r2SCAN+rVV10 run on Hf₂Si₂O₅N₂ glass, reaction Si-O + H2 → Si-H + H-O of one molecule with one Si-O bond, at one 1.63 Å bond picked for a low product, with the attacked Si bonded to 1 O and 3 N, and the leaving O to 1 Si and 2 Hf at angles of 123° and 126° to the bond, in the product (remark: a learned potential made the glass; other bonds change too) finished: Bader charge on the attacked Si atom = 3.00 e, leaving O Bader charge = -1.35 e, Bader charge of the molecule-derived attacking H = -0.70 e, Bader effective charge of the H atom that undergoes transfer = 0.66 e